Computed values

[r²SCAN] beta-Sn3N4, (0001) surface, 5.2 Å film (remark: doubtful: it includes the strain energy of another functional's geometry): surface energy γ = 1.86 J/m^2
[PET-OMat-S+D3(BJ) (machine-learned potential)] In2Ga2AlP5 (R3m), (11-20) surface, 4.0 Å film: surface energy γ = 0.75 J/m^2
[GGA-PBE] InGaAsSb (R3m), (11-20) surface, 6.6 Å film: surface energy γ = 0.46 J/m^2
[PET-OMat-S (machine-learned potential)] Nb2WMo2 (R-3m), (0001) surface, 4.6 Å film: surface energy γ = 3.04 J/m^2
[MACE-MPA-0 (machine-learned potential)] NiSi2 (Fm-3m), (111) surface, 9.3 Å film: surface energy γ = 1.13 J/m^2
[revPBE] alpha-CsCl, (110) surface, 8.6 Å film (remark: doubtful: it includes the strain energy of another functional's geometry): surface energy γ = 0.06 J/m^2
[DFT-LDA] wurtzite InP (P6_3mc), (10-10) surface, 7.1 Å film: surface energy γ = 0.68 J/m^2; vs experiment: InP (F-43m): surface energy 0.86 J/m² ((110) face, fracture surface energy)
[r²SCAN+D4] ZnAg3 (P6_3/mmc), (0001) surface, 11.6 Å film (remark: doubtful: it includes the strain energy of another functional's geometry): surface energy γ = 1.11 J/m^2
[GGA-PBEsol] Ti3SeS2 (Cm), (010) surface, 4.9 Å film: surface energy γ = 1.59 J/m^2
[r²SCAN] Cd2AsCl (P3m1), (11-20) surface, 8.9 Å film (remark: doubtful: it includes the strain energy of another functional's geometry): surface energy γ = 0.17 J/m^2
[rev-vdW-DF2] zinc-blende ZnS (F-43m), (110) surface, 7.6 Å film (remark: doubtful: it includes the strain energy of another functional's geometry): surface energy γ = 0.60 J/m^2
[rigid-ion Morse (force field)] ZrTiO4 (C2/m), (100) surface, 5.1 Å film: surface energy γ = 1.63 J/m^2
[BLYP] AgCu2Sn (Cmcm), (001) surface, 8.8 Å film (remark: doubtful: it includes the strain energy of another functional's geometry): surface energy γ = 0.30 J/m^2
[GGA-PBEsol] HfZrO4 (Pmmn), (010) surface, 3.6 Å film: surface energy γ = 0.99 J/m^2
[GGA-PBEsol] rock-salt TaC, (001) surface, 6.7 Å film: surface energy γ = 1.82 J/m^2; vs experiment: TaC (phase not stated): mean surface energy 1.29 J/m² (1373 K)